LaFe9Si4 in I4/mcm was studied in DFT (r2SCAN), where its average volume per atom equals 13.5 Å3/atom.
CaYAlSiO6 in Pc was studied in DFT (r2SCAN), where its average volume per atom equals 9.7 Å3/atom.
PbBiAl2O5F in P42/m was studied in DFT (r2SCAN), where its average volume per atom equals 12.9 Å3/atom.
Si15O8N14 in Cc was studied in DFT (r2SCAN), where its average volume per atom equals 11.9 Å3/atom.